First-principles data

In the lab, undoped ZnO (P63mc) shows a band gap of 3.2 eV (300 K).
Task: estimate the DD-RSH-CAM result for a platinum dopant on a zinc site in ZnO (1 in 18).
Answer: calculated widest gap near the Fermi level 2.808 eV, calculated gap between filled and empty levels 2.808 eV, net spin moment of the cell 2 μB and largest spin moment on one atom 1.401 μB

Q: What does DFT (PBEsol) give for an oxygen dopant on a nitrogen site (site 2 of 2) in Ti₄N₃ in R3̄m, No. 166 (1 in 12) (remark: doubtful: the average over energy may be far from the value at the Fermi level itself, and can even change the other way)?
A: The density of states within about 0.4 eV of the Fermi level is 0.487 states/eV per atom.

Q: What does HSE06 hybrid DFT give for N substituting for O in AmO2 in Fm-3m (1 in 16) (remark: doubtful)?
A: The density of states within about 0.4 eV of the Fermi level is 0.312 states/eV per atom and the spin polarisation near the Fermi level is 100 %.

Q: What does PET-OMat-S (machine-learned potential) give for Co3Ag2PdSb6 in R-3?
A: The transverse speed of sound in a polycrystal is 1.941 km/s and the elastic Debye temperature is 239.4 K.

Task: estimate the r2SCAN meta-GGA result for the (100) surface of TaWMo in Fmm2 (6.4 Å film).
Answer: density of states within about 0.2 eV of the Fermi level 1.260 states/eV per atom

Task: estimate the HSE06 hybrid DFT result for a cobalt dopant on a silver site in AgNCO in R3̄, No. 148 (16.7% Co).
Answer: calculated widest gap near the Fermi level 2.741 eV, calculated gap between filled and empty levels 2.741 eV, net spin moment of the cell 2 μB and largest spin moment on one atom 1.923 μB

Task: estimate the HSE12 result for Hf₃N in P6₃22, No. 182.
Answer: density of states within about 0.4 eV of the Fermi level 0.221 states/eV per atom

Task: estimate the PET-OMAD-S (machine-learned potential) result for a silver dopant on a lead site in beta-LiPb in Pm3̄m, No. 221 (1 in 16).
Answer: substitution energy 0.3 eV